HSE06-D3(BJ)//r2SCAN+rVV10 run on single-silanol-terminated (101) surface of α-cristobalite SiO2 with a hydroxyl density of 4.9 nm⁻², etch step (*O)2HfF2 + HF(g) → (*O)HfF3 + *OH (HF breaking the Hf-O back bond; once the site has reacted with 1 HF; Hf in place of the reacting Si atom; the site also has a dative bond to *OH), simulation cell of 1.63 nm² (remark: the saddle covers only part of the step) finished: theoretical band gap of the thin slab at the transition state, including surface states = 7.73 eV
rev-vdW-DF2 run on Hf(MeCp)2Me(OMe) adsorbed on Ru(0001), with a quarter layer of O in hcp hollows (2×2), molecular adsorption, coverage 0.57 nm⁻² (remark: not checked against measurements; at best metastable, as a reacted form is lower in r2SCAN+rVV10) finished: adsorption energy, negative when adsorption is favourable = -1.42 eV
r2SCAN+rVV10//PBE0-D3(BJ) run on gas-phase reaction PtO2 → PtO + O (remark: not checked against measurements) finished: molar reaction enthalpy at 298 K = 480.5 kJ mol⁻¹
transition-state theory on optB88-vdW//r2SCAN+rVV10 run on bare Mo(110) slab, reaction MoCl5 → MoCl4* + Cl* at a full inhibitor layer of acetone (bound by acetone → C3H5O* + ½ H2; 4.6 per nm²), 1.54 nm² supercell, gas pressure 10 Pa (remark: not checked against measurements; each molecule is taken to wait as the bound ion; from a constrained structure, not a true saddle; the adsorbed precursor is ionized, so this holds only at about one per cell; the inhibitors move aside, over an unknown barrier; with estimated vibrations) finished: log10 of the first-order rate constant for reaction of the adsorbed species, in s⁻¹, at 400 °C = 8.2
ωB97M-V/SMD//B3LYP-D4 with 12 explicit outer waters run on aqueous [WO(OH)2(H2O)3]⁺, octahedral, doublet finished: mean IAO-derived total charge carried by the outer-shell waters = 0.46 e
r2SCAN run on amorphous InGaZnO4 quenched at 3 K/ps, Ga atom (bonded to 4 O; 3.93 Å from the defect) at an O vacancy holding one H (charge +1; as H on metal; the missing O was bonded to 1 In, 1 Ga and 2 Zn; nearest metals Zn at 1.8 Å, In at 2.2 Å, Zn at 2.3 Å, Zn at 3.0 Å and Ga at 3.1 Å) (remark: not checked against measurements; a learned potential made the glass; without the cell's charged background, about 0.2 eV higher per unit of positive charge; with the core hole its sign may differ) finished: initial-state chemical shift of the Ga 1s binding energy from its mean in the defect-free film = -0.19 eV, Ga 1s BE shift (initial state only, same atom, defective minus pristine) = -0.03 eV
rev-vdW-DF2 on r2SCAN+rVV10 geometries run on Fe adatom on free-standing DV-graphene with 4 rim C atoms exchanged for O (remark: not checked against measurements; a lower path may be missing; assumes that the spin changes freely; a lower state that displaces an atom of the sheet isn't counted) finished: activation energy for penetration of the sheet from its lowest-energy site = 1.00 eV
rev-vdW-DF2//r2SCAN+rVV10 run on TiCl4 adsorbed on bare rutile TiO2(110), coverage 0.87 per nm², intact (remark: not checked against measurements; depends on the slab's thickness; at best metastable, as a reacted form is lower in r2SCAN+rVV10) finished: adsorption energy, negative when adsorption is favourable = -0.61 eV
RPBE-D3//r2SCAN+rVV10 run on GeH4 precursor or reactant on an unpassivated monoclinic HfO2(-111) surface, molecular adsorption, coverage 0.76 nm⁻² (remark: not checked against measurements) finished: adsorption energy, negative when adsorption is favourable = -0.36 eV
HSE06 on r2SCAN geometries run on AlN [P6_3mc], In replacing Al at a mixed edge–screw threading dislocation with an a+c Burgers vector, Burgers vector b = 1/3⟨11-23⟩, ξ ∥ [0001], glide plane (1-100), most stable core structure found, defect spacing of 10.0 Å along the dislocation line (remark: not checked against measurements) finished: equilibrium charge state q at the dislocation core for EF = E_VBM + Eg/2 = 0.00 e, most stable charge state in the bulk with the Fermi level at mid-gap = 0.00 e, Fermi level above the bulk VBM at which the defect at the core changes between charge states 0 and -2 = 3.59 eV
scalar-relativistic Hartree-Fock run on two-atom system of uncharged In and Re in free space, zero of energy at infinitely separated atoms, lowest electronic state obtained (remark: not checked against measurements; lacks spin-orbit coupling, which matters here) finished: pair interaction energy at an interatomic distance of 1.8 Å = 12.28 eV, pair interaction energy at an interatomic distance of 2 Å = 5.661 eV, pair interaction energy at an interatomic distance of 2.2 Å = 2.659 eV, pair interaction energy at an interatomic distance of 2.4 Å = 1.174 eV
HSE06 (partly with r2SCAN force constants) + T-matrix and Boltzmann transport run on 4H-SiC [P6_3mc], substitutional F impurity at the C site, 4H crystal, -1 charged defects at 1E20 cm^-3, F relaxes away from the C h-site, no scattering by free electrons or holes (remark: the same calculation in r2SCAN missed its lab check on dopants that give free carriers; the defect's scattering is probably a little low; from a small supercell, whose images affect the defect strongly) finished: mean defect-induced phonon scattering rate at 2 THz = 0.67 ns⁻¹, mean defect-induced phonon scattering rate at 3 THz = 4.8 ns⁻¹, mean defect-induced phonon scattering rate at 4 THz = 45 ns⁻¹, mean defect-induced phonon scattering rate at 6 THz = 170 ns⁻¹, mean defect-induced phonon scattering rate at 8 THz = 170 ns⁻¹, mean defect-induced phonon scattering rate at 12 THz = 130 ns⁻¹
r2SCAN run on ZnO (hexagonal, P63mc) with 6.25% Br occupancy on the O site (2.6×10²¹ cm⁻³), periodic dopants in charge state q = 0, undoped lattice parameters from r2SCAN, w/o SOC (remark: the same calculation in HSE06 missed its lab check) finished: theoretical doping-induced band gap change between the host-like band edges = -0.035 eV
r2SCAN-D4//ωB97X-D3(BJ) run on homogeneous gas reaction in which RhCl(PF3)2 oxidatively adds H2O to afford RhH(OH)Cl(PF3)2 (remark: the same calculation in ωB97M-V missed its lab check on activation energies) finished: enthalpy of the singlet transition state relative to the separated reactants at 298 K = 34.8 kJ mol⁻¹
DD-PBE0 on HSE06 geometries run on Si-I, complex formed by a substitutional Sn impurity and H in an interstitial position, charge 0, spin 1/2, about C3v symmetry, nucleus: Si with 4 Si at 2.34 to 2.37 Å and 1 H at 2.49 Å, 5.85 Å from the atom with the most spin, mean of 3 alike (remark: this charge is never the stable one; sensitive to the k-mesh; the isotropic part lacks core polarization) finished: isotropic hyperfine interaction with the ²⁹Si nucleus = -1.04 MHz, axial spin-dipolar term b of the ²⁹Si A-tensor (A∥ = a_iso + 2b) = -3.19 MHz
r2SCAN-D4//ωB97X-D3(BJ) run on gaseous C2H3Cl, name: chloroethylene (remark: not checked against measurements; the ion is at best metastable) finished: adiabatic electron affinity (anion is a weakly bound complex of fragments) = 0.03 eV